{"compound": "Au7In6Sn2", "space_group": "R3", "system": "Zn atom occupying an In lattice site (11-fold site), 1 out of 12", "method": "DFT-LDA", "density of states within about 0.4 eV of the Fermi energy [states/eV per atom]": 0.378}
{"compound": "Ti4CrAlC2", "space_group": "P-6m2", "method": "LDA+SOC", "density of states within about 0.4 eV of the Fermi energy [states/eV per atom]": 0.689, "highest spin magnetic moment among all atomic sites [Bohr magnetons]": 2.251, "highest atom-resolved orbital moment m_L in absolute value [Bohr magnetons]": 0.027}